DFT results

| Compound | Symmetry | Case | Method | Result |
|---|---|---|---|---|
| ordered Mg2Si0.5Ge0.5 | P4/mmm, No. 123 | (101)-oriented surface, slab thickness = 14.5 Å | DFT (LDA) | ionization potential (IP) 3.45 eV |
| InAlO3 | C2/m | - | DFT (PBE) | average distance from Al to its 4 nearest neighbors 1.802 angstrom |